LaY2RhPd2Al3 in Amm2 / MACE-MPA-0 (machine-learned potential) / modulus of rigidity (Hill average): 32.68 GPa / Young's modulus E in the Hill approximation: 86.02 GPa / Voigt-Reuss-Hill Poisson ratio ν$_{VRH}$: 0.316 / polycrystalline longitudinal elastic wave velocity v$_{l}$: 4.395 km s⁻¹ / speed of sound (shear waves, polycrystal): 2.280 km s⁻¹ / elastic Debye temperature θ$_{D}$: 275.6 K
Y5ScZn6 in Immm / r²SCAN / E$_{form}$: -0.40 eV atom⁻¹